| crystal | symmetry | functional | result |
|---|---|---|---|
| Cr₆GaBi | P6̄m2 | PBE | N(E) within ~0.2 eV of E_F 1.109 states/eV per atom; spin polarization near the Fermi level 34.79 %; maximum local spin moment 0.307 μ_B |
| Li₃Cu₃PAs | P3m1 | r²SCAN+rVV10 | N(E) within ~0.2 eV of E_F 0.053 states/eV per atom |
| SnSi3C2Ge2 | Pmm2 | PBEsol | N(E) within ~0.2 eV of E_F 0.212 states/eV per atom |
| Al | - | SCAN | N(E) within ~0.2 eV of E_F 0.378 states/eV per atom; average Fermi velocity 15.26 10⁵ m/s |